1. trigonal ReMoS2Se2 (P3m1): SCAN (remark: doubtful: it includes the strain energy of another functional's geometry) formation energy from the elements -0.46 eV per atom
2. trigonal Ga2TeSe (P3m1), P3m1 ordering, 33% unlike pairs: PBE+D3(BJ) formation energy from the elements -0.42 eV per atom
3. hexagonal Ta3MoTe8 (P-6m2): optB88-vdW formation energy from the elements -0.32 eV per atom
4. Hf2ZrSnO8 (R3m): MACE-MPA-0 (machine-learned potential) formation energy from the elements -3.09 eV per atom
5. cubic LaNiIn3 (Pm-3m): PBE formation energy from the elements -0.33 eV per atom
6. orthorhombic TaMnGa2 (Cmmm): r2SCAN (remark: doubtful: it includes the strain energy of another functional's geometry) formation energy from the elements -0.18 eV per atom
7. tetragonal Ga4NPAs2 (I-4): PBE+D4 formation energy from the elements -0.32 eV per atom
8. orthorhombic InBAsSb (Pmm2): PET-OMat-S (machine-learned potential) formation energy from the elements 0.20 eV per atom
9. HgTaO3 (Pm-3m): SCAN formation energy from the elements -2.02 eV per atom
10. monoclinic CoNi3SiV3 (Pm): LDA (remark: doubtful: it includes the strain energy of another functional's geometry) formation energy from the elements -0.25 eV per atom
11. orthorhombic Fe3NiO4 (Pmmm): PBEsol formation energy from the elements -0.81 eV per atom
12. orthorhombic Ga3As2Sb (Imm2): PET-OMat-S (machine-learned potential) formation energy from the elements -0.25 eV per atom
13. monoclinic Ca2ZrPtO6 (C2/m): PBEsol formation energy from the elements -2.52 eV per atom
14. SrBiS2F (P4/nmm): PET-MAD-S 1.6+D3(BJ) (machine-learned potential) formation energy from the elements -2.10 eV per atom
15. Y4Sc2AlInN8 (Pm): PBEsol (remark: doubtful: it includes the strain energy of another functional's geometry) formation energy from the elements -1.51 eV per atom
16. orthorhombic TaNbN2 (Imm2): rSCAN (remark: doubtful: it includes the strain energy of another functional's geometry) formation energy from the elements -1.39 eV per atom
17. rutile HfO2 (P42/mnm): SCAN formation energy from the elements -3.88 eV per atom; vs expt.: HfO2 (phase not stated): formation enthalpy = -1118 kJ/mol (298 K)
18. orthorhombic HfCr2Ta3N6 (Pmm2): r2SCAN (remark: doubtful: it includes the strain energy of another functional's geometry) formation energy from the elements -1.10 eV per atom
19. tetragonal Sn2CO2 (I-4m2): MACE-MPA-0+D3(BJ) (machine-learned potential) formation energy from the elements -0.60 eV per atom
20. rock-salt MgSe (Fm-3m): rSCAN formation energy from the elements -1.46 eV per atom; vs expt.: formation enthalpy = -272 kJ/mol (NaCl type (B1), 298 K)
21. cubic HfSe2 (Fm-3m): LDA formation energy from the elements -0.97 eV per atom
22. monoclinic Cu6V2O7 (P2_1/c): PBE+U formation energy from the elements -1.25 eV per atom
23. tetragonal Ni6CuAl (P4/mmm): PBEsol formation energy from the elements -0.20 eV per atom
24. monoclinic Sc4Se3Te3 (Cm): SevenNet-0 (machine-learned potential) (remark: doubtful: it includes the strain energy of another functional's geometry) formation energy from the elements -1.31 eV per atom